Simulation summary

compound  space group  theory  result
NaLaCd2O4  I4/mmm  r2SCAN  nearest-neighbour bond length d(Cd–O) 2.40 Å; nearest-neighbour bond length d(La–O) 2.40 Å; nearest-neighbour bond length d(Na–O) 2.40 Å
tetragonal Ca<sub>2</sub>RhPt<sub>4</sub>Ge<sub>3</sub>  P-4m2  r2SCAN  nearest-neighbour bond length d(Pt–Ge) 2.38 Å; nearest-neighbour bond length d(Rh–Pt) 2.62 Å; nearest-neighbour bond length d(Ca–Pt) 3.06 Å
orthorhombic YAuSnS<sub>3</sub>  Cmcm  r2SCAN  nearest-neighbour bond length d(Au–S) 2.33 Å; nearest-neighbour bond length d(Sn–S) 2.70 Å; nearest-neighbour bond length d(Y–S) 2.72 Å
cubic SrPdGe  P2<sub>1</sub>3  r2SCAN  nearest-neighbour bond length d(Pd–Ge) 2.41 Å; nearest-neighbour bond length d(Sr–Pd) 3.25 Å
orthorhombic Y<sub>4</sub>PTe<sub>3</sub>  Cmmm  r²SCAN+rVV10  nearest-neighbour bond length d(Y–P) 2.75 Å; nearest-neighbour bond length d(Y–Te) 3.03 Å
Ti2VPtN  P4/mmm  r2SCAN  nearest-neighbour bond length d(V–N) 1.95 Å; nearest-neighbour bond length d(Ti–N) 2.06 Å; nearest-neighbour bond length d(Ti–Pt) 2.83 Å
hexagonal YRh<sub>3</sub>Sn<sub>2</sub>  P6mm  r2SCAN  nearest-neighbour bond length d(Rh–Sn) 2.66 Å; nearest-neighbour bond length d(Y–Rh) 2.96 Å
orthorhombic Sc<sub>2</sub>MgIn<sub>3</sub>  Cmmm  r2SCAN  nearest-neighbour bond length d(Mg–In) 3.10 Å; nearest-neighbour bond length d(Sc–In) 3.10 Å
tetragonal ordered Sr<sub>0.5</sub>Ca<sub>0.5</sub>S  P4/mmm  r²SCAN+rVV10  nearest-neighbour bond length d(Ca–S) 2.93 Å; nearest-neighbour bond length d(Sr–S) 2.93 Å
orthorhombic YCrAs<sub>3</sub>  Pmc2<sub>1</sub>  r2SCAN  nearest-neighbour bond length d(Cr–As) 2.48 Å; shortest As–As bond length 2.66 Å; nearest-neighbour bond length d(Y–As) 2.97 Å
monoclinic Mg<sub>16</sub>Al<sub>12</sub>Sn  Cm  r2SCAN  shortest Al–Al bond length 2.66 Å; nearest-neighbour bond length d(Mg–Al) 2.86 Å; nearest-neighbour bond length d(Al–Sn) 2.89 Å; shortest Mg–Mg bond length 3.02 Å
triclinic PtB  P-1  r2SCAN  shortest B–B bond length 1.94 Å; nearest-neighbour bond length d(Pt–B) 2.19 Å
tetragonal Sr<sub>2</sub>Au<sub>5</sub>Ga<sub>3</sub>  P-4m2  r2SCAN  nearest-neighbour bond length d(Au–Ga) 2.49 Å; shortest Ga–Ga bond length 2.61 Å; shortest Au–Au bond length 2.81 Å; nearest-neighbour bond length d(Sr–Au) 3.25 Å
rhombohedral Ta<sub>2</sub>Nb<sub>5</sub>Co<sub>6</sub>  R-3m  r2SCAN  shortest Co–Co bond length 2.42 Å; nearest-neighbour bond length d(Nb–Co) 2.53 Å; shortest Nb–Nb bond length 2.57 Å; nearest-neighbour bond length d(Ta–Co) 2.69 Å
cubic PrFe<sub>4</sub>P<sub>12</sub>  Im-3  r2SCAN  nearest-neighbour bond length d(Fe–P) 2.25 Å; nearest-neighbour bond length d(Pr–P) 3.00 Å
trigonal Ta<sub>3</sub>Se<sub>2</sub>S<sub>4</sub>  P3m1  r²SCAN+rVV10  nearest-neighbour bond length d(Ta–S) 2.48 Å; nearest-neighbour bond length d(Ta–Se) 2.58 Å